Simulation summary

Q: What does r²SCAN give for Mg2Ni3Si (P63/mmc)?
A: The hyperbolic bandwidth is 0.00 eV and the average imaginary part of the interband relative permittivity (800–2500 nm) is 54.

Task: estimate the HSE result for NaPaN2 (R-3m).
Answer: calculated minimum direct energy gap 3.83 eV, calculated E_gap with SO coupling 3.15 eV and calculated direct gap Eg,dir with spin-orbit coupling included 3.40 eV

Task: estimate the r²SCAN result for Hf3AlCN (P-3m1).
Answer: R(450 nm) 44 %, R(550 nm) 55 %, R(633 nm) 55 % and R(650 nm) 54 %

Q: What does r²SCAN give for ZrPtCuZn (F-43m)?
A: The Bader volume averaged over Zr sites is 12.8 Å³, the Bader volume averaged over Pt sites is 22.7 Å³, the Bader volume averaged over Cu sites is 14.5 Å³ and the Bader volume averaged over Zn sites is 13.0 Å³.

Task: estimate the r2SCAN+rVV10 shifted to the HSE06 gap result for Rb2KAg3Bi2 (R-3m).
Answer: calculated onset energy in excess of the band gap Eg 0.26 eV, direct optical absorption onset E_onset at 10 μm⁻¹ 2.17 eV, direct absorption coefficient at 589 nm 7.3 per μm and photovoltaic efficiency limit of a 0.5 μm film from direct optical transitions 22.0 %

Task: estimate the r2SCAN+rVV10 result for C10H8O5 (P-1).
Answer: mh* (∥ a) 7.6 m_0

Task: estimate the r²SCAN result for Ba3Ir4Ga4 (I-43m).
Answer: magnitude of e²qQ/h at the Ga site 47.5 MHz and highest ν_NQR(Ga) 23.7 MHz

Task: estimate the r2SCAN+rVV10 result for CsAcS2 (R-3m).
Answer: bulk-to-shear modulus ratio 1.86, speed of longitudinal sound waves 3.60 km s⁻¹, S-wave velocity VS 2.02 km s⁻¹, average sound velocity 2.24 km s⁻¹, TD 205 K and lower limit of lattice thermal conductivity 0.40 W/(m K)